When a gain peak (mostly the antisymmetric C-H stretch of CH3 bonded to N) in the infrared difference spectrum (after less before, reacting groups only, field normal to the surface, 20 cm-1 line width) of the step O-HfCl3* + Me2NNH2 → O-HfCl2(NHNMe2)* + HCl (earlier: HfCl4 binds at O-H and loses Cl as HCl) on alpha-cristobalite SiO2 (101) surface carrying 4.9 × 10¹⁴ single silanols/cm² (1.6 nm² supercell) is calculated with r2SCAN+rVV10 (remark: not checked against measurements; the product may have lower forms), the infrared intensity gained (per cell, as that of one line of the same height) is 2.6 km/mol.
We ran r2SCAN+rVV10 on polar orthorhombic (Pca21) ZrO2 with Al on 12.5% of the cation sites and compensating vacancies on 3.12% of the O sites, with the dopants clustered on neighbouring sites (stress-free, Zr28Al4O62 cell, single domain, axis 1 the long one and 3 along the polarization as counted from fluorite) (remark: not checked against measurements) and found that its elastic constant C11 is 276 GPa, its elastic constant C22 is 336 GPa, its elastic constant C33 is 349 GPa, its elastic constant C23 is 94 GPa, its elastic constant C13 is 68 GPa and its elastic constant C12 is 98 GPa.
We ran a mean-field microkinetic model on optB88-vdW//rev-vdW-DF2 (worse than guessing on published processes) on thermal ALD of Ir on Ir(211) using Ir(C2H4)2(acac) and NH3 (doses: 10 Pa for 2 s then 100 Pa for 10 s, with 5 s purges, acac: acetylacetonate) (remark: this model missed its lab check; every site acts as a step edge in the model; the model has no sink for the precursor's carbon, so any that stays limits growth; no sign that the precursor is stable) and found that its highest temperature of the ALD window (scanned from 50 to 400 °C) is 400 °C.
When an O vacancy holding one H (charge 0; as H on metal; the missing O was bonded to 1 Ga and 3 Zn; nearest metals Zn at 1.8 Å, Ga at 1.9 Å, Zn at 1.9 Å, Zn at 2.0 Å and Zn at 3.7 Å) in non-crystalline Ga-Zn oxide of metal composition Ga:Zn = 1:1 is calculated with r²SCAN (remark: not checked against measurements; a learned potential made the glass; it may ionize in a larger cell; this form is never the stable one in HSE06), the standard deviation of the whole ESR pattern from In, Ga and H hyperfine splittings is 4.7 mT, the standard deviation of the whole ESR pattern from In, Ga and H hyperfine splittings (without the nucleus that adds most) is 3.2 mT and the participation ratio of the spin (as a share of a cell of about 160 atoms) is 0.046.
When an In atom (bonded to 6 O; 2.50 Å from the defect) at interstitial H (charge +1; as a hydroxyl; nearest metals In at 2.5 Å, In at 2.5 Å, In at 2.7 Å, Zn at 3.0 Å and In at 3.3 Å) in amorphous oxide with a metal composition of In:Ga:Zn = 2:1:2 is calculated with LAK on r2SCAN geometries (remark: such values missed their lab check, which had only other elements; a learned potential made the glass), the quadrupole coupling C_Q of ¹¹⁵In is 253 MHz.
When an O atom (bonded to 2 In, 1 Ga and 1 Zn; to 1 In, 1 Ga and 1 Zn without the defect; 2.54 Å from the defect) at an O vacancy with one H 2.0 Å away (charge -1; as H on metal; the missing O was bonded to 1 In and 2 Ga; the metals nearest to the vacant site are Ga at 1.5 Å, In at 1.6 Å, Ga at 2.3 Å, Ga at 3.3 Å and Zn at 3.6 Å) in amorphous oxide with a metal composition of In:Ga:Zn = 1:4:1 is calculated with r²SCAN (remark: such values missed their lab check; a learned potential made the glass; metals trap two of the electrons, and in HSE06 such forms are almost never as stable as charge +1), the quadrupole coupling C_Q of ¹⁷O is -3.99 MHz and the field-gradient asymmetry η is 0.64.
When a Si₂Ge-back-bonded Ge dangling bond near the interface of SiO2 with strain-free Si0.5Ge0.5(001) (1.4 Å into the Si0.5Ge0.5 from interface 1, total charge 0, reaction: Ge-Cl + H2O → Ge-OH + HCl) is calculated with HISS (remark: one path at one site in one model; more than one step, with one saddle converged; not checked against measurements), the energy of the transition state relative to the neutral passivated site alone and H2O in the gas is 1.08 eV.
When SrZrO3 in the perovskite structure with 1 Zn and 2 La substituting for Zr and Sr, respectively, per 8 f.u. (most favorable arrangement found, cell and ions relaxed, space group P1, referred to pseudo-cubic axes a ≤ b ≤ c) is calculated with LDA (remark: the same calculation in r2SCAN+rVV10 missed its lab check; the cell is polar, so this may be a frozen ferroelectric's response), the soft-mode frequency along a is 230 cm-1, the soft-mode frequency along b is 232 cm-1, the soft-mode frequency along c is 209 cm-1, the soft-mode share of the ionic permittivity along a is 0.11, the soft-mode share of the ionic permittivity along b is 0.07 and the soft-mode share of the ionic permittivity along c is 0.09.
We ran r2SCAN on rescaled PBEsol geometries on a free-standing (0001) slab, 0.79 nm thick, of Co [P6_3/mmc] (4 layers of atoms, upper face decorated with ordered fluorine adatoms at an areal density of 9.6 nm⁻²) (remark: a lower magnetic state may have been missed) and found that its density of states at the Fermi level (per atom of the conductor) is 0.447 states/(eV atom).
We ran HSE on a Sb-for-Ga substitution in GaP (charge -1, spin 1/2, about C3v symmetry, nucleus: P with 4 Ga at 2.34 to 2.36 Å, 5.51 Å from the atom with the most spin, mean of 3 alike) (remark: the isotropic part lacks core polarization) and found that its isotropic ³¹P hyperfine coupling a is 51.0 MHz and its axial ³¹P hyperfine coupling b (A∥ = a + 2b) is 2.81 MHz.
When a bilayer of H-MoSTe (S-Mo-Te from the bottom) in AbA CaC stacking (registry given bottom first, anions in caps) is calculated with rev-vdW-DF2 (remark: not checked against measurements; rough, as the gap is nearly or fully closed), the valence band maximum relative to the vacuum above is -3.539 eV and the conduction band minimum relative to the vacuum above is -3.532 eV.
When a Nb-vacancy complex (Nb_Au–V_Au) in Au (in the lowest-energy configuration along its migration path) is calculated with RPBE (remark: the same calculation in PBEsol missed its lab check), the lowest principal value of the elastic dipole (positive if it expands the crystal) is -5.9 eV, the middle principal value of the elastic dipole (positive if it expands the crystal) is -5.6 eV and the highest principal value of the elastic dipole (positive if it expands the crystal) is -5.6 eV.
We ran r2SCAN+rVV10 on rev-vdW-DF2 geometries on an ordered monolayer of the amine C8H19N (R-NH2 → RNH2*, R = octyl) on bare RuAl(110) (3.99 molecules per nm², 1 per cell) (remark: not checked against measurements; r2SCAN+rVV10's magnetism here may be an artefact) and found that its reaction energy per molecule (from the uncoated surface and the gas, negative if favourable) is -1.75 eV and its work function of the uncoated surface is 4.81 eV.
When a surface Pd atom (bonded to H and 9 Pd; level with the adsorbate-free surface's top heavy atom; one of 6 alike) beside reacted GeH4 (split into GeH (on Pd) and 3 × H (on Pd)) on clean Pd(111) surface (θ = 0.95 nm⁻²) is calculated with r2SCAN ΔSCF on r2SCAN+rVV10 geometries (remark: its lab check passed, but had no case like this; other products may be lower), the core-level Pd 3d5/2 binding energy (from the Fermi level, calibrated to one measured line) is 335.11 eV, the core-level Pd 3d5/2 binding-energy shift (relative to the substrate's own line) is 0.03 eV, the initial-state part of the Pd 3d5/2 shift (relative to the substrate's own line) is -0.25 eV and the final-state (screening) part of the Pd 3d5/2 shift (relative to the substrate's own line) is 0.28 eV.
We ran PBEsol on r2SCAN geometries on amorphous La2Hf2O7 with one added Co atom (charge 0 e, most stable site in each amorphous cell, cell-averaged) (remark: not checked against measurements; a learned potential made the glass; the glass settled further in some cells) and found that its solution energy (against bulk Co) is 2.23 eV and its solution energy (against a free Co atom) is -3.59 eV.
We ran LAK on r2SCAN geometries on a Zn atom (neighbours O at 2.00, 2.13 and 2.14 Å; H at 1.65 Å; nearest metal Zn at 2.81 Å; 1.65 Å from the defect) at an O vacancy holding one H (charge 0; as H on metal; the missing O was bonded to 1 Ga and 2 Zn; nearest metals Zn at 1.7 Å, Ga at 1.9 Å, Zn at 2.3 Å, Zn at 3.2 Å and Zn at 3.4 Å) in non-crystalline Ga-Zn oxide of metal composition Ga:Zn = 1:2 (remark: not checked against measurements; a learned potential made the glass; it may ionize in a larger cell; the isotropic part lacks core polarization; this form is never the stable one in HSE06) and found that its isotropic ⁶⁷Zn hyperfine coupling is -9.8 MHz, its principal ⁶⁷Zn hyperfine value (smallest in size) is -1.2 MHz, its principal ⁶⁷Zn hyperfine value (middle in size) is -11.4 MHz and its principal ⁶⁷Zn hyperfine value (largest in size) is -16.9 MHz.